{"compound": "Ge3Ga2Se3Te3", "space_group": "R3m", "method": "TM", "DOS within ~0.4 eV of EF [states/eV per atom]": 0.206}